First-principles data

At the PBEsol (partly with r2SCAN force constants) + T-matrix and Boltzmann transport level, a vanadium-on-carbon substitution in 3C-SiC (space group No. 216) (1×10²⁰ cm⁻³ defects in the +3 charge state, V displaced on relaxation into an interstitial–vacancy-like pair, without phonon–carrier scattering) (remark: the same calculation in r2SCAN missed its lab check on dopants that give free carriers; the defect's scattering is probably a little low; may not be converged in the phonon mesh) shows a κL (300 K, defect IFC perturbation only) of 162 W/(m K).